At the DFT-HSE06 level, Cl on O's site next to N on O's site in beta-Ga2O3 in C2/m (charge +1, spin 1/2, on the O site with 3 Ga at a mean 1.91 Å and the O site with 3 Ga at a mean 1.87 Å, about C1 symmetry, nucleus: Ga with 1 N at 1.93 Å, 4 O at 1.93 to 2.12 Å and 1 Cl at 2.41 Å, 1.93 Å from the atom with the most spin) shows a quadrupole coupling eQVzz/h of ⁶⁹Ga of -30.1 MHz, a field-gradient asymmetry η of 0.29, a net spin on the atom (in its Voronoi cell) of -0.004 electrons, a net s spin on the atom (in its PAW sphere) of -0.007 electrons, a net p spin on the atom (in its PAW sphere) of -0.008 electrons and a net d spin on the atom (in its PAW sphere) of 0.005 electrons. At the rev-vdW-DF2//r2SCAN+rVV10 level, MeOH adsorbed on bare Ge(111), with adatoms and rest atoms (2×2) (0.60 intact molecules per nm²) (remark: the same calculation in r2SCAN+rVV10 missed its lab check) shows an adsorption energy (negative if bound) of -0.37 eV.